DFT results

Sr₂Pb₂HoCu₃O₈ [P4/mmm]
functional: a test of r2SCAN's magnetic order (no splitting calculated)
HSE06 mean altermagnetic band splitting: 0.000 eV

Ti₂TaO₆ [C2/m]
functional: a test of r2SCAN+U's magnetic order (no splitting calculated)
remark: not an altermagnet
HSE06 mean altermagnetic band splitting: 0.000 eV

MnO (manganese monoxide) [Pbca]
functional: a test of r2SCAN+U's magnetic order (no splitting calculated)
HSE06 mean altermagnetic band splitting: 0.000 eV

guyanaite (chromium oxide hydroxide) [Pmn2₁]
functional: a test of r2SCAN+U's magnetic order (no splitting calculated)
HSE06 mean altermagnetic band splitting: 0.000 eV

Cr₂WO₄Cl₄ [I4₁/amd]
functional: HSE06 hybrid DFT
HSE06 mean altermagnetic band splitting: 0.045 eV

Co₂SnBr₆ [I4mm]
functional: HSE06 hybrid DFT
HSE06 mean altermagnetic band splitting: 0.030 eV

NbMo₂O₆ [Pc]
functional: HSE06 hybrid DFT
HSE06 mean altermagnetic band splitting: 0.056 eV

Li₁₃Mn₁₇O₄₀ [P1̄]
functional: a test of r2SCAN+U's magnetic order (no splitting calculated)
remark: not an altermagnet
HSE06 mean altermagnetic band splitting: 0.000 eV

AgF2 [Pna21]
functional: HSE06 hybrid DFT
HSE06 mean altermagnetic band splitting: 0.020 eV

Gd₂GeO₅ [P2₁/c]
functional: a test of r2SCAN's magnetic order (no splitting calculated)
remark: not an altermagnet, but too close in energy to one to be ranked
HSE06 mean altermagnetic band splitting: 0.000 eV

BiV₅O₁₀ [P1]
functional: a test of r2SCAN+U's magnetic order (no splitting calculated)
remark: not an altermagnet
HSE06 mean altermagnetic band splitting: 0.000 eV

BaCu₃O₄ [P4/mmm]
functional: a test of r2SCAN's magnetic order (no splitting calculated)
HSE06 mean altermagnetic band splitting: 0.000 eV